We ran rev-vdW-DF2 on the reaction SiHI₃* → SiHI₂* + I* on Ni-terminated δ-Ni₂Si(100) (axes b < a < c) precovered with 2.9 PF₃ per nm² (slab area 1.05 × 10⁻¹⁴ cm² per cell) (remark: the layer rearranges into a higher form than its reference, and a lower one may exist) and found that its Si-I distance in the transition state (breaking bond) is 3.64 Å, its magnitude of the transition state's imaginary frequency (rigid slab) is 38 cm-1, its net Bader charge on the adsorbate in the transition state is -0.04 e and its zero-point correction to the forward barrier is 0.00 eV.